beta-Ga2O3 (space group C2/m), Ca on Ga's site next to Sn on Ga's site, in its lowest form at each charge
functional: DD-r²SCAN
remark: not checked against measurements
(0/+1) charge transition level above the VBM: 1.23 eV
pressure coefficient of the energy separation from the VBM up to the (+1/0) level: -6 meV/GPa
pressure coefficient of the depth of the (+1/0) charge transition level below the conduction band edge: 51 meV/GPa

the gas-phase ligand exchange In(CH3)Cl2 + Al(CH3)3 → In(CH3)2Cl + Al(CH3)2Cl
functional: PBE0-D3(BJ)//ωB97X-D3(BJ)
remark: not checked against measurements
heat of reaction ΔH at 298 K: -42.9 kJ/mol

bilayer of α-In2Se3-type Ga2Te3 (fourfold side up) on α-In2Se3-type Ga2Te3 (fourfold side down) sliding from AbBcA BcAaB to AbBcA CaBbC stacking, stacking listed bottom to top, anions in uppercase
functional: rev-vdW-DF2
remark: not checked against measurements; a layer's own planes slip at some shifts, so it may keep its form only by symmetry
a (constrained to the monolayer lattice constant aML): 4.119 Å

O vacancy near the nitrided SiO2/4H-SiC interface (polar faces), 5.6 Å into the amorphous SiO2 from interface 1, the Si face, (0001), of 4H-SiC against nitrided SiO2, total charge 0, reaction: Si-Si + H2O → Si-OH + H-Si
functional: HISS + transition-state theory with a kT/h prefactor
remark: one path at one site in one model; may include a change elsewhere in the stack; not checked against measurements
lg(kf/s⁻¹), ZPE-corrected, at 125 °C: -1.4
lg(kf/s⁻¹), ZPE-corrected, at 400 °C: 4.7
log10(k_rev/s⁻¹) with zero-point energy correction at 125 °C: -33.9
log10(k_rev/s⁻¹) with zero-point energy correction at 400 °C: -14.6

gaseous TeH(NHtBu), name: (tert-butylamido)hydridotellurium
functional: G0W0@ωB97X-D3(BJ)//ωB97X-D3(BJ)
binding energy of occupied level 1, counted from the highest, with levels of like energy grouped: 8.2 eV

the gas-phase ligand exchange SiH2(CH3)2 + AlH3 → SiH3CH3 + AlH2(CH3)
functional: transition-state theory with Eckart tunneling on r²SCAN-D4//ωB97X-D3(BJ)
remark: not checked against measurements
log10 k at 100 °C (high-pressure limit, k in cm³ molecule⁻¹ s⁻¹): -23.4
log10 k at 200 °C (high-pressure limit, k in cm³ molecule⁻¹ s⁻¹): -21.3
log10 k at 300 °C (high-pressure limit, k in cm³ molecule⁻¹ s⁻¹): -19.9
log10 k at 400 °C (high-pressure limit, k in cm³ molecule⁻¹ s⁻¹): -18.9

wurtzite GaN, Cd_Ga-F_N pair, 0 charge state, S = 1/2, symmetry close to C1
functional: DD-PBE0 on HSE06 geometries
remark: this charge is never the stable one
total net spin on cadmium atoms: 0.11 electrons
total net spin on fluorine atoms: 0.12 electrons
total net spin on gallium atoms: 0.40 electrons
total net spin on nitrogen atoms: 0.37 electrons

bare InAs(110) facet, reaction H2S → SH* + H* (dissociative adsorption), in-plane supercell area 1.57 nm²
functional: transition-state theory on rev-vdW-DF2//r²SCAN+rVV10
remark: r2SCAN+rVV10 missed its lab check on barriers
log10 r (r in s⁻¹ per free site), from the gas phase at 1 Torr and 100 °C: 0.3
log10 r (r in s⁻¹ per free site), from the gas phase at 1 Torr and 200 °C: 0.6
log10 r (r in s⁻¹ per free site), from the gas phase at 1 Torr and 300 °C: 0.8
log10 r (r in s⁻¹ per free site), from the gas phase at 1 Torr and 400 °C: 1.0
log10 of the rate coefficient in s⁻¹ for crossing the barrier out of the adsorbed state at 100 °C: 2.3
log10 of the rate coefficient in s⁻¹ for crossing the barrier out of the adsorbed state at 200 °C: 4.4

NbAl3 (space group I4/mmm), Co dissolved, chemical potentials bounded by the elemental phases or spontaneous vacancy formation, competing compounds not considered
functional: optB86b-vdW on r²SCAN geometries
remark: the same calculation in r2SCAN missed its lab check
equilibrium activation energy Q for diffusion via Al vacancies in the Nb-rich limit, measured from its lowest-energy site: 2.97 eV
equilibrium activation energy for diffusion by the Al vacancy mechanism, relative to its most stable site (Al-rich limit): 4.81 eV

bare Ir(111) slab, F atom (bonded to S; F-S 1.67 Å; one of 2 alike) of intact adsorbed SF4, coverage 0.98 × 10¹⁴ cm⁻²
functional: PBEsol ΔSCF on r²SCAN+rVV10 geometries
remark: not checked against measurements; at best metastable, as a reacted form is lower
EB(F 1s) plus adsorbate-free surface work function, minus EB of F bonded to S in gaseous SF4 (F–S 1.66 Å): -2.48 eV

TiN(100) with 3 F substituted for each N at 5.6 per nm², from the bare surface, recoil ejection of F from the surface, F atom 2.81 Å below the topmost atom, with 3 F-Ti bonds to the surface, 10.77 eV recoil along the outward surface normal, 0.71 nm² cell, 0 K, single trajectory
functional: r²SCAN molecular dynamics
outward z-displacement of F at time 5.21 fs: 0.54 Å
outward z-displacement of F at time 10.69 fs: 1.08 Å
outward z-displacement of F at time 15.65 fs: 1.52 Å
outward z-displacement of F at time 22.46 fs: 2.05 Å
outward z-displacement of F at time 30.44 fs: 2.59 Å
outward z-displacement of F at time 37.9 fs: 3.03 Å

MoN (space group Pnma), V_Mo–He complex, He adjacent to 6 N and 4 Mo, E_f(vacancy) included, reference states: He gas for the solute, pure Mo for the removed atom
functional: r2SCAN
remark: not checked against measurements; the defect's cell may have distorted, which slightly raises its energy
energy of solution ΔE_sol (ZPE not included): 2.14 eV
solution energy E_sol including zero-point energy: 2.25 eV

a-In-Ga-O (cation ratio In:Ga = 3:1), In atom (bonded to 5 O; to 6 O without the defect; 3.61 Å from the defect) at an O vacancy (charge +2; the missing O was bonded to 2 In and 2 Ga; nearest metals Ga at 2.2 Å, Ga at 2.3 Å, In at 2.3 Å, In at 2.4 Å and Ga at 3.6 Å)
functional: r2SCAN
remark: not checked against measurements; a learned potential made the glass; without the cell's charged background, about 0.2 eV higher per unit of positive charge; with the core hole its sign may differ
initial-state In 1s core-level binding energy shift relative to the In average in the defect-free film: 0.12 eV
initial-state In 1s core-level shift (CLS) from the same atom's binding energy in the pristine structure: 0.09 eV

amorphous 2:1:2 indium-gallium-zinc oxide, O atom (bonded to 1 In, 1 Ga and 1 Zn; 2.54 Å from the defect) at interstitial H (charge +1; as a hydroxyl; nearest metals Zn at 2.5 Å, Zn at 2.5 Å, Ga at 2.5 Å, In at 2.7 Å and In at 3.2 Å)
functional: LAK on r²SCAN geometries
remark: such values missed their lab check; a learned potential made the glass
C_Q(¹⁷O): 5.93 MHz

second intermediate in the aqueous cleavage of the Si-O bond of Si(NH2)3-OSiH3 (a cluster model of silicon oxynitride) by HF with H3PO4, 3 further explicit waters, etchant at 1 mol/L, its parts already together, associative path; at this point: adduct
functional: ωB97M-V/SMD//B3LYP-D4
Wiberg bond index of the Si–O bond to the leaving group: 0.70
IAO partial charge of the central Si: 1.86 e
net atomic charge of the leaving O from IAO population analysis: -1.02 e
Si-F Wiberg bond order (new bond): 0.59

SiH2(NEt2)2 adsorbed on bare rutile SnO2(110), non-dissociative adsorption, θ = 0.58 nm⁻²
functional: r²SCAN+rVV10
remark: at best metastable, as a reacted form is lower in r2SCAN+rVV10
shortest H(adsorbate)-Sn(surface) bond length: 1.92 Å
largest change in silicon-hydrogen bond length on adsorption: 0.090 Å
largest change in carbon-hydrogen bond length on adsorption: 0.043 Å
largest change in silicon-nitrogen bond length on adsorption: -0.020 Å

SiC (space group P63mc), primary knock-on silicon atom, 4H polytype, single trajectory of a 61.6 eV PKA on one of the inequivalent sites, coordinated by 4 C, 192-atom supercell at 0 K, recoil direction about 3° from [0001] and 3° from the direction to a bonded neighbor, impact parameter 0.1 Å with the C atom 1.9 Å ahead
functional: RPBE on r²SCAN geometries
remark: not checked against measurements
max. PE over trajectory frames (perfect lattice taken as zero): 44.22 eV

a bilayer of WSSe (S-W-Se from the bottom) on WSSe (Se-W-S from the bottom) sliding from AbA BcB to AbA CaC stacking, at +2% biaxial strain, sites lettered from the bottom, anions in capitals
functional: LDA
remark: not checked against measurements
lattice parameter fixed to that of the isolated monolayer at the same strain: 3.255 Å
electrostatic potential step change (top − bottom, in vacuum): 206.0 mV
half the magnitude of the change in 2D out-of-plane polarization on switching: 0.912 pC/m
sliding activation barrier Ea: 20.41 meV per unit cell
activation energy per unit area for layer sliding: 2.225 meV/Å^2
ideal interlayer shear strength: 607 MPa

SiO2 layer on the (110) surface of silicon, Si atom (bonded to 1 H at 1.55 Å, 1 O at 1.73 Å and 3 Si at 2.41 to 2.46 Å; bonded to the added H; 0.6 Å into the Si from the interface) at interstitial H (charge -1; 0.3 Å into the Si from the interface) in a stack
functional: PBEsol ΔSCF on HSE06 geometries
remark: atoms' shifts narrowly missed their lab check; one small model of the interface; the frozen core made Si's shifts 12% too large in test molecules
Si 2p binding energy shift with respect to the average in the interior of defect-free silicon: 0.13 eV
initial-state contribution to the Si 2p core-level shift relative to the mean line position inside the defect-free Si: -0.22 eV
ΔBE(Si 2p), final-state term, w.r.t. mean line inside defect-free Si: 0.35 eV

hydrogen interstitial defect in amorphous In-Ga-Zn oxide of metal composition In:Ga:Zn = 1:4:1, N = 174 atoms, sample 7
functional: HISS + transition-state theory with r²SCAN prefactors
remark: a learned potential made the glass; the activation energy is too high, to judge by measurements
log10 of the diffusion pre-exponential factor D0 in cm²/s, charge state +1, 100 to 400 °C: -1.7

monoclinic ZrO2 (space group P21/c), Cl on O's site next to N on O's site, charge -1, spin 1/2, on the O site with 4 Zr at a mean 2.21 Å and the O site with 3 Zr at a mean 2.09 Å, about C1 symmetry, nucleus: O with 4 Zr at 2.15 to 2.28 Å, 3.75 Å from the atom with the most spin
functional: PBEsol on HSE06 geometries
remark: the sign means little, as η is near 1
e²qQ/h for ¹⁷O: -0.40 MHz

wurtzite AlN, Hg_Al center, charge 0, spin 1/2, about C3v symmetry, nucleus: N with 4 Al at 1.89 Å, 2.86 Å from the atom with the most spin, mean of 3 alike
functional: PBEsol on HSE06 geometries
¹⁴N isotropic hyperfine coupling constant: 2.02 MHz
¹⁴N anisotropic hyperfine constant b (A∥ = a + 2b): 2.20 MHz
¹⁴N nuclear quadrupole coupling constant: -0.09 MHz
spin-up minus spin-down electron count in the atom's Voronoi cell: 0.041 electrons

GeSe (amorphous), reaction Ge-Ge + NH3 → Ge-NH2 + H-Ge of one molecule with one Ge-Ge bond, at one 2.5 Å bond picked for a low transition state, with the attacked Ge bonded to 4 Ge, and the leaving Ge to 3 Se and 1 Ge at angles of 92°, 93° and 148° to the bond
functional: r²SCAN+rVV10
remark: this method missed its lab check on reaction energies; a learned potential made the glass; other bonds change too
ΔE_rxn (vs. free molecule + empty glass, negative = favourable): 0.45 eV

bare (111) face of Cu2O, surface Cu atom (bonded to O, and to Cl of the adsorbate; 0.7 Å below the adsorbate-free surface's top heavy atom; Cu-O 1.89 Å, Cu-adsorbate Cl 2.24 Å) beside reacted SiCl4 (split into Cl3Si (on Cu and O) and Cl (on Cu)), coverage 0.81 × 10¹⁴ cm⁻²
functional: r²SCAN ΔSCF on r²SCAN+rVV10 geometries
remark: its lab check passed, but had no case like this; another termination may be more stable; the surface is metastable, as it has a lower form; includes a rearrangement of the slab; other products may be lower; less sure for a transition metal in a compound
XPS chemical shift of Cu 2p3/2 from the substrate component: 0.43 eV
initial-state contribution to the substrate-referenced copper 2p3/2 binding-energy shift: -0.26 eV
Cu 2p3/2 XPS shift due to final-state effects, measured from the substrate's own peak: 0.69 eV

BP (F-43m) with Si on 6.25% of the B sites (2.7×10²¹ cm⁻³), periodic array of neutral dopants, at the undoped r2SCAN lattice, no spin-orbit coupling
functional: r2SCAN
remark: the same calculation in HSE06 missed its lab check
optical effective mass of the undoped host in the rigid-band approximation at the same electron concentration: 0.443 m_e
unscreened Drude plasma frequency of the pure host with equivalent rigid-band electron doping: 2.89 eV

an extra Ge atom in amorphous ZrB2, relaxed from the largest voids, mean over sites
functional: PBEsol on r²SCAN geometries
remark: the same calculation in r2SCAN missed its lab check; a learned potential made the glass; single hops understate the barrier to diffusion
activation energy of the lowest-barrier elementary jump: 1.93 eV
E_sol at the TS of the minimum-barrier hop (vs. bulk Ge): 2.58 eV

surface-fluorinated monoclinic HfO2(001) bearing 7.6 bridging fluorine atoms per square nanometer, Si atom (bonded to 2 N and 2 C) of intact adsorbed SiMe2(NMe2)2, coverage 0.95 × 10¹⁴ cm⁻²
functional: r²SCAN on r²SCAN+rVV10 geometries
remark: one of several forms of this termination; the surface is metastable, as it has a lower form
ground-state q_Bader(Si): 2.91 e
Bader charge on Si in the core-hole state, including the charge of the hole: 2.31 e
ΔN_Bader of the adsorbate (core-hole state minus ground state, overestimates charge transfer): 0.11

bare Cu(111) slab, C atom (bonded to 3 H and Si; one of 2 alike) of intact adsorbed SiH2Me2, coverage 1.14 × 10¹⁴ cm⁻²
functional: RPBE ΔSCF on r²SCAN+rVV10 geometries
remark: its lab check passed, but had no case like this
C 1s core-level binding energy (CLBE, Fermi-level reference, aligned to one measured peak): 284.09 eV

titanium-doped HfO2, antipolar orthorhombic phase (Pbca), dopant concentration 6.25% of cation sites, in-plane lattice fixed to the polar phase's (001) plane at +1% biaxial strain, most stable orientation of this phase, one Hf30Ti2O64 special quasirandom structure
functional: HSE06 on r²SCAN+rVV10 geometries
remark: not checked against measurements
energy relative to the polar orthorhombic Pca2_1 film: -5.6 meV per formula unit

HfO2 in the tetragonal P42/nmc phase with 3.12% silicon and 3.12% cerium substitution on the cation sublattice, fully relaxed Hf30SiCeO64 supercell, one special quasi-random structure
functional: HSE06 on r²SCAN+rVV10 geometries
remark: the same calculation in r2SCAN+rVV10 missed its lab check; the tetragonal cell is distorted, and is tetragonal only on average
energy referenced to the polar Pca21 structure: 0.7 meV per formula unit

m-WO3(001)-supported Ru_5 cluster (bare support), most stable of the structures adsorbed flat
functional: r²SCAN+rVV10
remark: an atom lies within the surface; the flat form isn't level
shortest intracluster Ru–Ru distance: 2.24 Å
shortest bond length to surface O: 1.96 Å
Σq_Bader over the cluster atoms: 2.04 e
sum of the Hirshfeld spin moments of the cluster atoms: 2.0 μ_B
E_adh, frozen free-cluster reference (positive = bound): 7.88 eV

RuO3(OH)* dissociation to RuO4* + H* on the RuAl(110) surface exposing both Al and Ru
functional: harmonic transition-state theory on optB88-vdW//rev-vdW-DF2
remark: the same calculation in rev-vdW-DF2 missed its lab check on barriers
base-10 logarithm of the forward reaction rate constant in s⁻¹ at 200 °C: 5.3
base-10 logarithm of the forward reaction rate constant in s⁻¹ at 300 °C: 6.6
base-10 logarithm of the forward reaction rate constant in s⁻¹ at 400 °C: 7.6
log10 of the site-normalized backward rate constant in s⁻¹ at unit coverages, 300 °C: 0.2